Computed values

monoclinic AgZnGaTe₃ (#8), missing zinc atom
functional: r2SCAN+rVV10 with HSE06 band edges
remark: further charges may be stable
(2−/−) charge transition level above the VBM: 0.30 eV
(2−/−) charge transition level below the CBM: 0.68 eV

tetragonal zircon BiVO₄, iron replacing vanadium, in the growth that favours it most
functional: r2SCAN with HSE06 band edges
remark: further charges may be stable
formation energy E_f of the defect with charge +2 for a Fermi level at the top of the valence band: 0.06 eV
formation energy E_f of the defect with charge +1 for a Fermi level at the top of the valence band: 0.25 eV
formation energy E_f of the defect with charge 0 for a Fermi level at the top of the valence band: 1.65 eV
formation energy E_f of the defect with charge -1 for a Fermi level at the top of the valence band: 3.12 eV
formation energy E_f of the defect with charge -2 for a Fermi level at the top of the valence band: 4.39 eV

triclinic C₃₂H₂₈F₆N₈O₄Zn (#2), missing fluorine atom, site 2i at 0.5 1.0 0.66
functional: r2SCAN+rVV10 with HSE06 band edges
(0/+) charge transition level above the VBM: 0.93 eV
donor ionization energy (0/+): 4.34 eV
acceptor ionization energy (−/0): 3.76 eV
(−/0) charge transition level below the CBM: 1.51 eV

tetragonal ordered Mg₀.₅Cd₀.₅S(001) surface (#115), terminated by half a plane of Cd, with S beneath
functional: DFT (r2SCAN)
displacement of surface cadmium atoms away from the middle of the slab: -1.16 Å